First-principles data

[optB88-vdW//rev-vdW-DF2] *Rh(CH2CHCH2)3 + *O → *Rh(CH2CHCH2)2(CH2CHCH) + *OH on Rh(111) (remark: the same calculation in rev-vdW-DF2 missed its lab check; a lower path, on which other bonds change too, may exist; the barrier may be far too high, as the path may not begin at the reactant's lowest pose): activation energy E_a (reference: reactants adsorbed separately) = 1.26 eV
[r2SCAN+rVV10//rev-vdW-DF2] Mo(acac)2* + O* → Mo(acac)* + CH3C(O)2CHC(CH3)O* on Mo(111), acac: acetylacetonate (remark: the same calculation in rev-vdW-DF2 missed its lab check): activation energy E_a (reference: reactants adsorbed separately) = 1.51 eV
[optB88-vdW//rev-vdW-DF2] reaction MoCp2* + H* → Mo(Cp)* + CpH* on Si-terminated Mo5Si3(110) (remark: the same calculation in rev-vdW-DF2 missed its lab check; the saddle is only one stage's, and another may be higher; the barrier may be far too high, as the path may not begin at the reactant's lowest pose; DFT didn't follow the whole path; the saddle is mainly another motion than the bond's breaking): activation energy E_a (reference: reactants adsorbed separately) = 1.99 eV
[optB88-vdW//rev-vdW-DF2] reaction Ir(EtCp)(chd)* + O* → Ir(chd)* + cyclo[C(CH2CH3)(O)CHCHCHCH]* on Ir(100), chd: 1,3-cyclohexadiene (remark: the same calculation in rev-vdW-DF2 missed its lab check; an adsorbed state has a lower form, perhaps behind a barrier; DFT didn't follow the whole path): activation energy E_a (reference: reactants adsorbed separately) = 0.45 eV